ThY3P4 [Cmmm] was studied in DFT-r2SCAN, where its net magnetization equals 0.00 μB/atom.

PTeS3 [P21/m] was studied in r2SCAN+rVV10, where its bulk modulus equals 24 GPa.

BeLi2SiS4 [I-4] was studied in r2SCAN+rVV10, where its mass per unit volume equals 2.11 g/cm³, its energy relative to competing phases equals -14 meV per atom and its cohesive energy Ec equals 4.25 eV/atom.

Within r2SCAN, for the best-conducting or the mean polarisation, tetragonal Mo2N (remark: above a zero of ε1 at 1.40 eV that is too damped to count) is found to have an energy of the first plasmon for the polarisation of highest conductivity or averaged over polarisations of 13.52 eV.

Within r2SCAN+rVV10, Sc2NiSi [P21/m] is found to have a net magnetization of 0.00 μB/atom.

Al2Sr3Si2 [Immm] was studied in DFT-PBEsol, where its bulk modulus equals 46 GPa.

AlNb2C MAX phase was studied in r2SCAN, from the Fermi surface, where its directionally averaged Drude plasma energy equals 4.76 eV.

Within DFT-r2SCAN, LaCa4Te5 [I4/m] is found to have a mass per unit volume of 4.75 g/cm³, an energy relative to competing phases of 33 meV per atom, a cohesive energy Ec of 4.24 eV/atom and a DOS at the Fermi level of 0.31 per eV per atom.